Crystal  Space group  Case  Method  Remark  Result
tetragonal Ba$_{4}$Zr$_{3}$O$_{10}$  #139  Vac$_{O}$, site 4e at 0 0 0.07  r²SCAN with HSE06 band edges  further charges may be stable  trap level E$_{t}$ − E$_{v}$ (2+/+) 3.53 eV; trap depth E$_{c}$ − E$_{t}$ (2+/+) 1.16 eV; trap level E$_{t}$ − E$_{v}$ (+/0) 4.38 eV; trap depth E$_{c}$ − E$_{t}$ (+/0) 0.31 eV
w-AlN  -  Li$_{Al}$–Ga$_{Al}$ complex  PBE0  -  binding energy (positive if bound) for Ga$_{Al}^{×}$ + Li$_{Al}^{•}$ → (Ga$_{Al}$–Li$_{Al}$)$^{•}$ 0.00 eV; binding energy (positive if bound) for Ga$_{Al}^{×}$ + Li$_{Al}^{×}$ → (Ga$_{Al}$–Li$_{Al}$)$^{×}$ 0.02 eV; binding energy (positive if bound) for Ga$_{Al}^{×}$ + Li$_{Al}$′ → (Ga$_{Al}$–Li$_{Al}$)′ 0.00 eV; binding energy (positive if bound) for Ga$_{Al}^{×}$ + Li$_{Al}$′′ → (Ga$_{Al}$–Li$_{Al}$)′′ -0.01 eV
trigonal Ca$_{7}$LaN$_{3}$  #156  -  r²SCAN+rVV10  -  E$_{f}$ -0.76 eV/atom
YZrAs  I4/mmm  (103) surface, ending in half a plane of Zr over As  r2SCAN meta-GGA  -  surface energy 1.45 J m-2
tetragonal SrNiGe$_{3}$  #107  dilute B$_{Ge}$  r2SCAN meta-GGA  -  ΔH$_{sol}$ at saturation 2.07 eV; misfit volume ΔV -13.1 Å³ per solute atom
triclinic PuI$_{4}$  #2  -  r²SCAN+rVV10  -  energy cost of exfoliation per unit area (ΔE$_{exf}$) 12.0 meV Å⁻²; exfoliation energy per atom 68 meV/atom; exfoliation energy E$_{exf}$ referenced to a more stable stacking sequence 12.5 meV Å⁻²
orthorhombic Lu$_{2}$Cu$_{2}$O$_{5}$  #33  neutral Vac$_{O}$, site 4a at 0.12 0.33 0.16, O-rich  r2SCAN meta-GGA  -  E$_{f}$ 3.31 eV
rutile GeO$_{2}$  -  H hopping between interstitial positions, q = +1  HSE06 hybrid DFT  this method missed its lab check  migration energy E$_{m}$ parallel to [0 0 1] 0.74 eV
orthorhombic BaZrO$_{3}$(010) slab  #74  ZrO$_{2}$-terminated, with BaO beneath, from the bulk band edges  HSE06 hybrid DFT  -  electron affinity χ 1.60 eV
tetragonal ordered BeSe$_{0.5}$S$_{0.5}$  #122  N$_{S}$  r²SCAN with HSE06 band edges  further charges may be stable  zero-phonon line for electron capture in charge state 0 3.42 eV
Sc3MgRh2  P4/mmm  (101) surface, ending in Rh over Sc  r2SCAN meta-GGA  -  surface energy 1.70 J m-2
chalcopyrite CuGaS$_{2}$(101) slab  #122  Cu-terminated, with S and Cu beneath, from the bulk band edges  HSE06 hybrid DFT  -  electron affinity χ 3.70 eV